formula, symmetry, method, remark, enthalpy of mixing ΔH_mix from the C2/c end members KNaTiO3 and AgNaTiO3 [meV/atom]
KAgNa2Ti2O6, C2, LDA, doubtful: it includes the strain energy of another functional's geometry, 5.463